Relaxed structures from a DFT study of these cases:
- an As vacancy with added N near the interface of Al2O3 on cation-terminated In0.5Ga0.5As(001)
- an As vacancy near the interface of Al2O3 on cation-terminated In0.5Ga0.5As(001)

They can include metastable forms and reference structures, such as a clean host or a free molecule. Learned potentials proposed many of the starting structures, and made any amorphous part.

A periodic cell (Al58As47Ga28H2In28NO98, charge -1, net moment 1 μB), relaxed in r2SCAN:
262
Lattice="11.849 0 0 0 11.7451 0 0.4268 0.5867 31.418" pbc="T T T"
In 6.518 5.635 0.021
In 0.458 0.131 0.054
Ga 9.094 3.145 0.097
O 7.882 10.609 0.12
Ga 2.657 3.317 0.243
In 11.434 6.604 0.268
In 6.139 0.069 0.458
Ga 8.973 9.283 0.844
Ga 2.904 9.181 0.854
As 4.391 4.731 1.532
As 7.663 1.812 1.668
As 10.269 4.71 1.668
As 1.689 1.668 1.832
As 1.557 7.466 1.831
As 7.543 7.469 1.753
As 10.557 10.774 1.89
As 4.436 10.621 2.011
In 0.063 3.215 3.147
In 5.94 3.263 3.102
Ga 9.036 0.357 3.245
Ga 3.116 6.076 3.209
Ga 8.897 6.072 3.256
In 6.012 8.957 3.308
In 0.091 9.108 3.332
Ga 3.02 0.338 3.406
As 4.484 1.777 4.737
As 10.334 1.821 4.739
As 1.712 4.621 4.667
As 7.547 4.619 4.714
As 10.317 7.556 4.697
As 7.657 10.527 4.653
As 4.358 7.57 4.757
As 1.707 10.529 4.81
In 6.054 0.226 6.176
In 11.915 0.288 6.201
Ga 3.068 3.188 6.198
Ga 8.948 3.211 6.216
In 0.113 6.111 6.159
In 6 6.113 6.211
Ga 8.981 9.052 6.17
Ga 3.045 9.053 6.259
As 10.341 10.513 7.65
As 1.709 1.711 7.672
As 7.623 1.705 7.678
As 4.423 4.634 7.685
As 10.351 4.657 7.657
As 1.675 7.574 7.688
As 7.611 7.6 7.658
As 4.445 10.516 7.672
Ga 8.994 0.23 9.141
In 11.949 3.178 9.145
Ga 3.051 6.09 9.14
Ga 8.992 6.128 9.128
Ga 3.062 0.211 9.152
In 6.038 3.176 9.173
In 6.009 9.039 9.172
In 11.924 9.057 9.164
As 4.435 1.678 10.606
As 10.379 1.68 10.61
As 1.687 4.654 10.617
As 7.654 4.668 10.626
As 4.419 7.524 10.616
As 10.358 7.55 10.631
As 1.684 10.496 10.647
As 7.632 10.505 10.607
Ga 3.056 3.149 12.046
In 6.069 0.247 12.097
Ga 9.072 3.204 12.079
In 6.037 6.106 12.14
Ga 3.003 8.922 12.096
Ga 8.971 9.013 12.079
In 11.957 0.24 12.157
In 11.968 6.112 12.154
As 4.405 10.44 13.411
As 7.69 1.769 13.51
As 4.43 4.56 13.531
As 10.341 10.444 13.54
As 1.691 1.79 13.583
As 7.659 7.551 13.609
As 10.47 4.581 13.653
As 1.717 7.467 13.723
Ga 3.09 11.937 14.831
Ga 9.056 0.284 14.94
In 6.034 3.133 15.029
In 5.958 9.045 14.966
Ga 9.076 6.052 15.075
In 11.82 8.927 15.107
Ga 3.016 5.734 15.184
In 0.352 3.337 15.325
As 1.664 10.565 16.283
As 7.436 10.775 16.305
As 4.496 1.486 16.353
N 2.053 4.484 16.404
As 4.457 7.399 16.42
As 10.493 1.585 16.526
As 7.702 4.519 16.524
As 10.391 7.39 16.706
Ga 3.033 3.067 17.458
Ga 8.779 9.136 17.478
Ga 2.909 8.887 17.568
In 0.762 5.744 17.721
In 6.486 6.443 17.777
Ga 8.954 2.817 17.989
In 0.547 0.417 18.05
O 1.476 7.755 18.148
In 6.1 0.422 18.286
O 7.393 8.19 18.396
O 1.597 2.241 18.45
O 7.889 1.521 18.907
O 4.285 3.407 18.856
H 9.691 3.718 19.017
O 3.143 9.918 19.014
O 8.767 10.203 19.112
O 3.442 6.093 19.466
O 4.334 0.742 19.589
O 0.786 4.716 19.65
Al 4.615 4.878 19.725
Al 0.916 8.338 19.678
Al 7.271 9.345 19.75
O 5.864 10.389 19.728
O 6.13 5.835 19.781
O 11.318 9.298 19.823
Al 1.183 3.026 19.976
O 11.709 11.749 19.978
Al 10.18 10.709 20.111
Al 4.12 10.8 20.114
Al 4.371 2.289 20.517
O 11.836 7.113 20.646
Al 8.047 1.522 20.719
O 11.523 2.557 20.769
O 6.298 2.247 20.857
O 2.243 8.338 20.88
O 2.607 2.972 21.028
Al 3.159 6.874 20.95
O 9.623 0.571 21.09
Al 0.51 5.565 21.157
O 7.217 8.254 21.195
O 4.771 4.063 21.319
Al 6.234 6.747 21.327
Al 10.908 8.467 21.447
O 8.596 3.153 21.465
O 9.531 9.716 21.508
Al 11.47 0.892 21.601
O 3.245 10.651 21.781
Al 10.333 3.33 21.879
Al 6.739 3.733 21.86
O 2.172 5.691 21.918
O 7.386 11.983 21.904
O 4.593 6.992 21.963
O 10.984 4.974 22.137
O 4.323 1.27 22.151
O 6.961 5.48 22.339
O 1.284 0.961 22.368
Al 3.101 4.118 22.378
Al 2.159 9.301 22.381
O 9.835 7.47 22.495
Al 8.428 8.638 22.538
O 0.332 9.159 22.514
Al 6.009 1.144 22.561
Al 9.013 11.504 22.771
Al 2.912 12.14 22.788
O 10.887 11.524 23.052
O 11.046 2.387 23.21
O 6.552 2.749 23.319
Al 10.31 6.059 23.423
O 1.634 3.793 23.567
O 2.867 8.134 23.573
O 4.18 4.797 23.651
O 8.519 10.027 23.725
Al 1.079 2.103 23.759
Al 3.813 6.603 23.756
Al 11.848 10.316 23.833
O 8.861 1.209 23.914
O 7.573 7.733 23.862
Al 7.327 6.013 24.015
O 1.825 10.388 24.053
O 8.993 5.212 24.209
O 6.182 0.51 24.348
O 2.824 1.331 24.333
O 11.763 6.396 24.399
Al 7.357 1.818 24.557
Al 1.2 5.14 24.694
O 5.252 6.832 24.742
Al 10.34 1.701 24.845
Al 2.413 9.01 25.046
Al 8.167 8.977 25.128
O 12.117 1.482 25.2
Al 5.054 4.732 25.21
O 6.826 4.835 25.227
O 2.644 5.971 25.224
O 11.033 9.598 25.222
O 6.349 9.584 25.411
O 9.474 7.609 25.559
Al 8.561 4.168 25.686
Al 11.408 7.806 25.677
O 10.254 3.379 25.756
Al 6.085 11.277 25.824
Al 3.713 1.512 25.854
O 4.638 3.086 25.936
Al 5.397 8.186 25.888
O 7.839 2.551 26.039
O 9.766 0.526 26.244
O 1.255 8.344 26.174
O 3.728 8.794 26.184
O 1.046 4.335 26.279
O 4.587 11.854 26.524
O 8.6 9.734 26.715
Al 10.294 10.537 26.687
Al 0.757 1.079 26.811
O 4.545 5.4 26.897
Al 2.633 5.138 26.991
O 11.155 6.595 27.029
Al 9.39 6.677 27.048
O 12.107 11.208 27.048
O 2.41 1.525 27.1
Al 11.434 3.69 27.063
O 6.585 7.503 27.076
O 8.747 5.061 27.238
O 6.958 12.081 27.191
Al 8.475 1.3 27.332
Al 2.609 8.134 27.563
Al 4.87 3.698 27.705
O 11.566 2.095 27.847
O 1.933 6.487 27.955
Al 7.642 8.858 28.043
Al 5.61 6.359 28.115
O 3.114 3.843 28.187
O 10.838 9.472 28.202
Al 5.43 12.145 28.34
O 4.925 2.129 28.447
Al 12.125 6.232 28.425
O 4.177 7.603 28.38
O 8.825 2.683 28.512
O 6.288 4.638 28.451
O 8.875 7.477 28.469
O 6.08 9.731 28.466
Al 12.222 10.446 28.604
Al 3.092 1.987 28.736
Al 8.031 4.235 28.703
O 11.768 4.519 28.664
O 1.971 9.559 28.668
O 9.244 12.065 28.794
O 3.727 11.93 29.134
Al 10.559 1.44 29.201
Al 5.196 8.584 29.43
Al 10.009 8.492 29.455
O 8.459 9.52 29.523
O 6.173 7.121 29.748
O 11.451 7.199 29.669
O 11.752 11.799 29.707
Al 3.033 10.501 29.752
Al 8.082 11.18 29.774
O 6.532 12.064 29.823
O 1.73 2.154 29.9
Al 0.644 3.557 30.003
O 8.329 4.752 30.426
O 10.895 2.698 30.55
O 4.175 9.397 30.58
H 4.123 3.271 30.68
O 1.49 4.664 31.064
O 10.463 8.813 31.181
O 2.139 10.798 31.238

A periodic cell (Al58As47Ga28H2In28NO98), relaxed in r2SCAN:
262
Lattice="11.849 0 0 0 11.7451 0 0.4268 0.5867 31.418" pbc="T T T"
In 6.516 5.652 0.021
In 0.473 0.126 0.068
Ga 9.09 3.155 0.101
O 7.883 10.608 0.142
Ga 2.669 3.331 0.254
In 11.432 6.614 0.275
In 6.138 0.071 0.478
Ga 2.907 9.174 0.849
Ga 8.98 9.286 0.862
As 4.394 4.747 1.53
As 7.661 1.823 1.668
As 10.264 4.719 1.667
As 1.696 1.677 1.834
As 1.555 7.472 1.832
As 7.541 7.476 1.756
As 10.563 10.786 1.893
As 4.426 10.623 2.01
In 0.061 3.225 3.136
In 5.938 3.275 3.097
Ga 9.038 0.372 3.238
Ga 3.112 6.086 3.204
Ga 8.893 6.08 3.256
In 6.008 8.966 3.303
In 0.094 9.118 3.331
Ga 3.019 0.345 3.408
As 7.656 10.541 4.637
As 4.481 1.791 4.731
As 10.329 1.84 4.73
As 1.705 4.636 4.655
As 7.54 4.631 4.711
As 4.349 7.584 4.748
As 10.312 7.572 4.69
As 1.702 10.543 4.811
In 0.108 6.126 6.145
In 6.06 0.241 6.157
In 11.907 0.307 6.187
Ga 3.06 3.207 6.178
Ga 8.944 3.227 6.206
In 5.99 6.13 6.197
Ga 3.042 9.066 6.25
Ga 8.975 9.073 6.154
As 10.343 4.679 7.645
As 7.599 7.623 7.638
As 4.447 10.535 7.65
As 10.326 10.542 7.637
As 1.695 1.744 7.652
As 7.622 1.721 7.666
As 4.409 4.651 7.669
As 1.667 7.588 7.678
Ga 3.064 0.25 9.098
Ga 8.989 0.258 9.136
In 6.026 3.191 9.141
In 11.933 3.201 9.135
Ga 3.035 6.1 9.124
Ga 8.976 6.154 9.099
In 11.911 9.081 9.13
In 6.004 9.061 9.152
As 4.428 1.697 10.582
As 10.365 1.714 10.622
As 1.676 4.664 10.615
As 7.639 4.681 10.591
As 4.409 7.54 10.587
As 10.334 7.585 10.593
As 7.613 10.538 10.597
As 1.679 10.555 10.575
Ga 3.057 3.152 12.03
Ga 2.981 8.987 11.99
Ga 8.96 9.051 12.046
In 6.06 0.287 12.084
In 11.995 0.287 12.127
Ga 9.033 3.239 12.072
In 6.015 6.098 12.101
In 11.927 6.136 12.104
As 4.38 10.454 13.365
As 7.635 1.831 13.534
As 4.385 4.591 13.525
As 10.372 10.485 13.484
As 1.71 1.818 13.618
As 10.423 4.629 13.627
As 1.649 7.612 13.586
As 7.646 7.552 13.55
Ga 9.118 0.356 14.846
Ga 3.035 11.867 14.826
In 5.936 9.029 14.874
Ga 2.859 5.9 14.97
In 5.976 3.218 15.087
Ga 9.069 6.128 15.072
In 11.731 8.909 15.101
In 0.356 3.463 15.272
N 1.802 4.806 16.116
As 7.652 10.61 16.13
As 4.684 1.238 16.305
As 4.404 7.412 16.331
As 1.575 10.558 16.307
As 10.48 1.712 16.491
As 7.687 4.566 16.547
As 10.429 7.328 16.759
Ga 2.915 8.924 17.509
Ga 8.828 9.008 17.487
In 6.412 6.479 17.746
In 0.364 0.41 18.025
Ga 8.951 2.89 18.017
In 1.735 5.6 17.998
In 6.517 11.94 18.056
Ga 3.447 1.891 18.161
O 1.542 7.7 18.151
O 7.325 8.223 18.391
O 1.639 2.055 18.583
O 7.943 1.524 18.927
O 4.396 3.251 19.001
O 3.344 9.842 18.966
H 9.675 3.764 19.072
O 8.755 10.201 19.076
O 3.374 5.911 19.444
O 4.026 0.81 19.633
Al 0.853 8.25 19.638
O 0.838 4.619 19.66
O 5.936 10.565 19.71
Al 4.664 4.763 19.773
O 6.066 5.848 19.763
O 11.291 9.24 19.795
Al 7.26 9.368 19.755
O 11.68 11.692 19.987
Al 1.211 2.927 20.059
Al 10.159 10.666 20.117
Al 4.132 10.834 20.094
O 11.811 7.041 20.627
Al 4.418 2.254 20.707
Al 8.034 1.476 20.75
O 11.514 2.515 20.79
O 2.221 8.279 20.807
O 6.296 2.182 20.924
Al 3.128 6.813 20.936
O 9.608 0.537 21.105
O 2.633 2.942 21.119
Al 0.476 5.497 21.153
O 7.172 8.264 21.19
Al 6.224 6.728 21.324
O 4.799 4.034 21.4
Al 10.893 8.413 21.434
O 8.581 3.112 21.499
O 9.515 9.652 21.474
Al 11.46 0.843 21.613
O 3.236 10.598 21.734
Al 10.319 3.282 21.91
Al 6.763 3.689 21.925
O 2.144 5.651 21.903
O 4.565 6.936 21.913
O 7.398 11.931 21.947
O 10.963 4.929 22.143
O 4.355 1.133 22.207
O 6.957 5.463 22.338
Al 2.155 9.249 22.316
O 1.283 0.928 22.373
Al 3.07 4.111 22.445
O 9.82 7.43 22.483
Al 8.42 8.616 22.534
O 0.332 9.114 22.488
Al 6.037 1.067 22.648
Al 9.016 11.495 22.808
Al 2.883 12.037 22.837
O 10.888 11.477 23.033
O 11.048 2.352 23.23
O 6.549 2.704 23.375
Al 10.293 6.033 23.43
O 2.859 8.109 23.533
O 1.615 3.779 23.599
O 4.164 4.785 23.688
O 8.544 9.999 23.72
Al 1.082 2.073 23.774
Al 3.797 6.587 23.797
Al 11.856 10.28 23.811
O 8.874 1.195 23.944
O 7.575 7.721 23.855
Al 7.298 6.01 24.028
O 1.851 10.388 23.992
O 8.973 5.196 24.213
O 2.822 1.305 24.345
O 6.22 0.469 24.402
O 11.749 6.378 24.396
Al 7.374 1.791 24.617
Al 1.18 5.133 24.722
O 5.271 6.84 24.715
Al 10.345 1.705 24.887
Al 2.422 9 25.01
Al 8.176 8.962 25.13
O 12.12 1.467 25.217
Al 5.059 4.673 25.228
O 6.819 4.816 25.234
O 2.624 5.984 25.223
O 11.045 9.59 25.212
O 6.366 9.568 25.413
O 9.478 7.6 25.555
Al 8.563 4.168 25.702
Al 11.409 7.799 25.674
O 10.266 3.388 25.767
Al 3.711 1.482 25.877
Al 5.407 8.177 25.887
Al 6.101 11.245 25.882
O 4.645 3.048 25.952
O 7.855 2.552 26.074
O 1.263 8.346 26.141
O 3.734 8.788 26.146
O 9.769 0.527 26.272
O 1.051 4.332 26.303
O 4.591 11.831 26.547
O 8.61 9.733 26.709
Al 10.305 10.534 26.691
Al 0.758 1.075 26.834
O 4.543 5.384 26.881
Al 2.634 5.136 27.009
O 11.162 6.598 27.032
O 12.113 11.199 27.049
O 2.412 1.517 27.118
Al 11.435 3.692 27.09
Al 9.395 6.68 27.056
O 6.6 7.487 27.062
O 8.748 5.067 27.245
O 6.966 12.083 27.223
Al 8.484 1.302 27.377
Al 2.612 8.139 27.541
Al 4.871 3.687 27.723
O 11.565 2.093 27.86
O 1.933 6.497 27.95
Al 7.648 8.86 28.042
Al 5.618 6.353 28.105
O 3.119 3.843 28.197
O 10.838 9.473 28.203
O 4.188 7.603 28.341
O 6.286 4.636 28.448
Al 12.128 6.239 28.436
O 6.073 9.725 28.437
Al 5.431 12.14 28.37
O 4.927 2.123 28.469
O 8.825 2.695 28.533
O 8.879 7.484 28.471
Al 12.227 10.44 28.609
Al 8.03 4.244 28.716
O 11.771 4.526 28.681
O 1.978 9.554 28.651
Al 3.093 1.983 28.758
O 9.251 12.077 28.83
Al 10.581 1.434 29.23
O 3.725 11.928 29.151
Al 5.194 8.581 29.412
Al 10.008 8.499 29.463
O 8.453 9.526 29.522
O 6.171 7.121 29.734
O 11.453 7.211 29.673
O 11.77 11.794 29.711
Al 3.032 10.492 29.75
Al 8.089 11.183 29.8
O 6.529 12.047 29.844
O 1.726 2.158 29.91
Al 0.647 3.565 30.026
O 8.326 4.769 30.432
O 10.9 2.704 30.564
O 4.174 9.385 30.567
H 4.122 3.272 30.683
O 1.5 4.677 31.073
O 10.461 8.823 31.185
O 2.134 10.781 31.233

A periodic cell (Al58As47Ga28H2In28NO98, charge +1, net moment 1 μB), relaxed in r2SCAN:
262
Lattice="11.849 0 0 0 11.7451 0 0.4268 0.5867 31.418" pbc="T T T"
In 0.474 0.128 0.049
In 6.522 5.643 0.009
Ga 9.096 3.151 0.097
O 7.881 10.604 0.139
Ga 2.664 3.327 0.244
In 11.441 6.606 0.267
In 6.139 0.069 0.47
Ga 2.909 9.173 0.841
Ga 8.982 9.284 0.85
As 4.393 4.747 1.524
As 7.662 1.819 1.665
As 10.265 4.72 1.666
As 7.543 7.472 1.748
As 1.695 1.671 1.829
As 1.557 7.471 1.831
As 10.562 10.788 1.884
As 4.426 10.624 2.007
In 0.061 3.224 3.124
In 5.937 3.274 3.085
Ga 9.037 0.37 3.231
Ga 3.114 6.085 3.198
Ga 8.894 6.08 3.25
In 6.009 8.963 3.288
In 0.093 9.119 3.318
Ga 3.017 0.344 3.402
As 1.703 4.634 4.648
As 7.652 10.538 4.63
As 4.478 1.795 4.725
As 10.327 1.842 4.723
As 7.538 4.629 4.705
As 4.35 7.588 4.743
As 10.31 7.577 4.684
As 1.7 10.539 4.806
In 6.057 0.241 6.147
In 0.106 6.127 6.135
In 11.904 0.309 6.177
Ga 3.057 3.208 6.175
Ga 8.941 3.228 6.203
In 5.988 6.13 6.188
Ga 3.041 9.066 6.248
Ga 8.972 9.074 6.152
As 1.691 1.742 7.645
As 10.339 4.684 7.638
As 7.595 7.622 7.632
As 4.444 10.542 7.645
As 10.322 10.548 7.631
As 7.618 1.719 7.66
As 4.406 4.656 7.662
As 1.664 7.586 7.671
Ga 3.06 0.254 9.104
Ga 8.987 0.26 9.14
In 6.023 3.193 9.138
In 11.93 3.204 9.128
Ga 3.032 6.102 9.127
Ga 8.971 6.154 9.103
In 6.003 9.063 9.149
In 11.908 9.084 9.124
As 4.424 1.705 10.58
As 10.361 1.723 10.615
As 1.671 4.665 10.61
As 7.632 4.682 10.589
As 4.406 7.547 10.581
As 10.329 7.594 10.588
As 7.608 10.54 10.595
As 1.67 10.557 10.572
Ga 3.051 3.158 12.042
Ga 2.978 8.991 11.996
In 6.056 0.293 12.091
In 11.989 0.295 12.131
Ga 9.029 3.241 12.08
In 6.01 6.104 12.105
In 11.92 6.139 12.106
Ga 8.957 9.054 12.057
As 4.375 10.462 13.363
As 7.63 1.835 13.535
As 4.381 4.599 13.527
As 10.365 10.496 13.482
As 1.702 1.823 13.62
As 10.416 4.636 13.626
As 1.641 7.617 13.58
As 7.64 7.556 13.55
Ga 3.031 11.871 14.839
Ga 9.114 0.365 14.867
In 5.93 9.038 14.882
Ga 2.856 5.91 14.983
In 5.972 3.225 15.098
Ga 9.06 6.129 15.085
In 11.728 8.921 15.106
In 0.35 3.468 15.287
N 1.779 4.831 16.116
As 7.635 10.625 16.135
As 4.681 1.246 16.303
As 4.402 7.42 16.333
As 1.567 10.565 16.308
As 10.48 1.718 16.501
As 7.681 4.573 16.552
As 10.418 7.35 16.751
Ga 2.908 8.927 17.515
Ga 8.82 9.029 17.5
In 6.411 6.488 17.761
In 0.368 0.41 18.044
Ga 8.948 2.893 18.032
In 1.742 5.6 18.015
O 1.536 7.702 18.146
In 6.504 11.947 18.085
Ga 3.451 1.897 18.168
O 7.326 8.231 18.396
O 1.642 2.058 18.582
O 7.943 1.526 18.931
O 4.402 3.258 18.996
O 3.336 9.866 18.956
H 9.672 3.782 19.072
O 8.752 10.214 19.077
O 3.378 5.916 19.443
O 4.045 0.813 19.626
Al 0.851 8.253 19.638
O 0.838 4.619 19.661
O 5.934 10.561 19.715
Al 4.666 4.765 19.779
O 6.067 5.851 19.765
O 11.288 9.242 19.788
Al 7.264 9.371 19.772
O 11.681 11.695 19.995
Al 1.212 2.927 20.064
Al 10.16 10.671 20.125
Al 4.129 10.836 20.101
O 11.809 7.041 20.62
Al 4.424 2.254 20.714
Al 8.035 1.476 20.761
O 11.512 2.518 20.785
O 2.224 8.28 20.8
O 6.299 2.182 20.924
Al 3.127 6.814 20.942
O 9.607 0.537 21.109
O 2.638 2.941 21.116
Al 0.474 5.498 21.157
O 7.171 8.262 21.195
Al 6.226 6.728 21.333
O 4.801 4.033 21.402
Al 10.89 8.411 21.432
O 8.582 3.113 21.499
O 9.509 9.646 21.468
Al 11.458 0.852 21.629
O 3.236 10.595 21.731
Al 10.32 3.285 21.911
Al 6.766 3.688 21.932
O 2.143 5.649 21.9
O 4.565 6.933 21.913
O 7.396 11.928 21.949
O 10.963 4.93 22.146
O 4.356 1.125 22.205
O 6.957 5.462 22.343
Al 2.155 9.246 22.315
O 1.286 0.928 22.373
Al 3.069 4.11 22.447
O 9.821 7.429 22.483
Al 8.422 8.614 22.54
O 0.332 9.114 22.482
Al 6.036 1.061 22.656
Al 9.014 11.495 22.816
Al 2.883 12.03 22.84
O 10.885 11.472 23.035
O 11.05 2.338 23.219
O 6.547 2.7 23.378
Al 10.291 6.034 23.436
O 2.86 8.104 23.529
O 1.615 3.778 23.598
O 4.165 4.78 23.69
O 8.547 9.998 23.723
Al 1.09 2.07 23.777
Al 3.801 6.583 23.804
Al 11.857 10.275 23.81
O 8.871 1.198 23.947
O 7.578 7.72 23.858
Al 7.292 6.011 24.035
O 1.855 10.385 23.985
O 8.971 5.196 24.214
O 2.825 1.301 24.346
O 6.219 0.466 24.407
O 11.752 6.377 24.395
Al 7.371 1.79 24.625
Al 1.182 5.133 24.723
O 5.281 6.837 24.711
Al 10.347 1.7 24.885
Al 2.426 8.997 25.007
Al 8.18 8.96 25.134
O 12.122 1.467 25.217
Al 5.062 4.659 25.227
O 6.821 4.808 25.236
O 2.628 5.983 25.223
O 11.048 9.587 25.212
O 6.371 9.565 25.416
O 9.482 7.597 25.555
Al 8.566 4.164 25.7
Al 11.413 7.797 25.674
O 10.269 3.384 25.76
Al 3.713 1.475 25.879
Al 5.413 8.173 25.886
Al 6.102 11.239 25.884
O 4.649 3.039 25.954
O 7.857 2.55 26.084
O 1.267 8.344 26.139
O 3.739 8.784 26.142
O 9.771 0.523 26.27
O 1.055 4.331 26.302
O 4.592 11.825 26.552
O 8.614 9.728 26.713
Al 10.308 10.53 26.691
Al 0.758 1.073 26.834
O 4.548 5.377 26.88
Al 2.638 5.133 27.009
O 11.166 6.596 27.029
O 12.114 11.197 27.047
O 2.413 1.513 27.12
Al 11.436 3.692 27.085
Al 9.399 6.675 27.054
O 6.606 7.482 27.062
O 8.757 5.059 27.245
O 6.967 12.079 27.224
Al 8.487 1.292 27.373
Al 2.615 8.137 27.537
Al 4.876 3.683 27.724
O 11.568 2.095 27.86
O 1.939 6.495 27.95
Al 7.654 8.852 28.044
Al 5.624 6.347 28.101
O 3.123 3.84 28.199
O 10.843 9.469 28.205
O 4.193 7.601 28.337
O 6.295 4.629 28.446
Al 12.133 6.237 28.431
O 6.083 9.721 28.444
Al 5.431 12.138 28.369
O 4.929 2.12 28.474
O 8.851 2.685 28.54
O 8.884 7.476 28.472
O 1.979 9.553 28.649
Al 12.228 10.442 28.607
Al 8.04 4.234 28.711
O 11.773 4.525 28.679
Al 3.095 1.981 28.756
O 9.248 12.066 28.825
Al 10.561 1.447 29.22
O 3.726 11.927 29.154
Al 5.197 8.576 29.41
Al 10.014 8.493 29.461
O 8.459 9.515 29.53
O 6.171 7.114 29.734
O 11.459 7.206 29.671
Al 3.032 10.488 29.746
O 11.764 11.8 29.706
Al 8.086 11.173 29.794
O 6.529 12.044 29.843
O 1.734 2.162 29.916
Al 0.647 3.565 30.02
O 8.329 4.76 30.431
O 10.903 2.704 30.568
O 4.175 9.381 30.567
H 4.133 3.279 30.688
O 1.494 4.676 31.077
O 10.469 8.816 31.188
O 2.134 10.779 31.231
